Calculated properties

* gas-phase conversion of Hf(CH$_{3}$O)$_{4}$ to Hf(CH$_{3}$O)$_{3}$Br via protonolysis by HBr with release of CH$_{3}$OH: PBE0-D3(BJ) on a saddle from the learned potential OrbMol-v2 (remark: not checked against measurements; DFT didn't confirm this saddle) electronic energy change from the separated reactants to the transition structure on the singlet potential energy surface -32.6 kJ mol⁻¹
* the gas-phase silylation ZrF4 + SiHCl3 → Zr(SiCl3)F3 + HF: ωB97M-V on a saddle from the learned potential OrbMol-v2 (remark: not checked against measurements; DFT didn't confirm this saddle) saddle-point electronic energy relative to the reactant asymptote on the singlet PES (step 2 of 2) 172.2 kJ mol⁻¹
* bimolecular oxidative-addition reaction between MoI$_{4}$(g) and N$_{2}$H$_{4}$(g) producing Mo(NH$_{2}$)$_{2}$I$_{4}$(g): PBE0-D3(BJ) on a saddle from the learned potential OrbMol-v2 (remark: not checked against measurements; DFT didn't confirm this saddle) saddle-point electronic energy relative to the reactant asymptote on the singlet PES (step 2 of 2) 66.4 kJ mol⁻¹
* the gas-phase oxidative addition RuCl4 + HCl → RuHCl5: PBE0-D3(BJ) on a saddle from the learned potential OrbMol-v2 (remark: not checked against measurements; DFT didn't confirm this saddle; a ground state's spin is unsure) triplet-path TS energy relative to the isolated reactants (electronic, no ZPE) 175.9 kJ mol⁻¹
* metathesis reaction Ga(C$_{2}$H$_{5}$)$_{3}$ + In(CH$_{3}$)$_{3}$ → Ga(C$_{2}$H$_{5}$)$_{2}$(CH$_{3}$) + In(C$_{2}$H$_{5}$)(CH$_{3}$)$_{2}$ in the gas phase: PW6B95-D3(BJ) on a saddle from the learned potential OrbMol-v2 (remark: not checked against measurements; DFT didn't confirm this saddle) electronic energy change from the separated reactants to the transition structure on the singlet potential energy surface -46.4 kJ mol⁻¹
* gas-phase ligand transfer Pt(CH$_{3}$)$_{2}$(1,5-cod) + AlH(CH$_{3}$)$_{2}$ → PtH(CH$_{3}$)(1,5-cod) + Al(CH$_{3}$)$_{3}$, cod: 1,5-cyclooctadiene: r²SCAN-D4 on a saddle from the learned potential OrbMol-v2 (remark: not checked against measurements; DFT didn't confirm this saddle) saddle-point electronic energy relative to the reactant asymptote on the singlet PES (step 2 of 2) -76.9 kJ mol⁻¹
* the gas-phase ligand exchange RuH2Cl2 + SiH4 → RuH3Cl + SiH3Cl: PW6B95-D3(BJ) on a saddle from the learned potential OrbMol-v2 (remark: not checked against measurements; DFT didn't confirm this saddle) saddle-point electronic energy relative to the reactant asymptote on the singlet PES (step 1 of 2) 29.9 kJ mol⁻¹, triplet-path TS energy relative to the isolated reactants (electronic, no ZPE) 98.6 kJ mol⁻¹
* gas-phase abstraction TaH3Cp2 + O → TaH2Cp2 + OH: PBE0-D3(BJ) on a saddle from the learned potential OrbMol-v2 (remark: not checked against measurements; DFT didn't confirm this saddle; strong spin-orbit coupling is left out) triplet-path TS energy relative to the isolated reactants (electronic, no ZPE) -67.3 kJ mol⁻¹
* gas-phase oxidative addition Ru(PhEt) + HF → RuH(PhEt)F, PhEt: ethylbenzene: PBE0-D3(BJ) on a saddle from the learned potential OrbMol-v2 (remark: not checked against measurements; DFT didn't confirm this saddle) electronic energy change from the separated reactants to the transition structure on the singlet potential energy surface 39.8 kJ mol⁻¹
* abstraction reaction GeH$_{4}$ + F → GeH$_{3}$ + HF in the gas phase: PW6B95-D3(BJ) on a saddle from the learned potential OrbMol-v2 (remark: not checked against measurements; DFT didn't confirm this saddle) doublet transition-state energy without ZPE, relative to the free reactants -4.9 kJ mol⁻¹
* gas-phase reaction between Ti(CH$_{3}$)Cl$_{3}$ and SiCl$_{2}$ yielding the insertion product Ti(SiCl$_{3}$)(CH$_{3}$)Cl$_{2}$: r²SCAN-D4 on a saddle from the learned potential OrbMol-v2 (remark: not checked against measurements; DFT didn't confirm this saddle) electronic energy change from the separated reactants to the transition structure on the singlet potential energy surface -26.8 kJ mol⁻¹
* gas-phase ligand exchange Rh(Me-amd)(CO)2 + Al(CH3)3 → Rh(CH3)(CO)2 + Al(Me-amd)(CH3)2, Me-amd: N,N'-dimethylacetamidinate: PBE0-D3(BJ) on a saddle from the learned potential OrbMol-v2 (remark: not checked against measurements; DFT didn't confirm this saddle) saddle-point electronic energy relative to the reactant asymptote on the singlet PES (step 2 of 2) -148.0 kJ mol⁻¹